compound; system; theory; sphere-integrated magnetic moment on the Al(OH) fragment after 6.57 fs [Bohr magnetons]; sphere-integrated magnetic moment on the Al(OH) fragment after 13.5 fs [Bohr magnetons]; sphere-integrated magnetic moment on the Al(OH) fragment after 21.32 fs [Bohr magnetons]; sphere-integrated magnetic moment on the Al(OH) fragment after 31.78 fs [Bohr magnetons]; sphere-integrated magnetic moment on the Al(OH) fragment after 43.78 fs [Bohr magnetons]; sphere-integrated magnetic moment on the Al(OH) fragment after 58.78 fs [Bohr magnetons]
AlN(10-10) slab whose top Al atoms each carry one OH and whose top N atoms each carry one H; recoil ejection of Al(OH) from the surface, single 15.55 eV recoil event, entire Al(OH) fragment knocked perpendicularly away from the surface, initially held by 3 Al–N bonds with its Al atom 2.16 Å lower than the highest atom, lateral cell area 0.93 nm², 0 K; r2SCAN molecular dynamics; 0.00; 0.00; 0.00; 0.00; 0.14; 0.23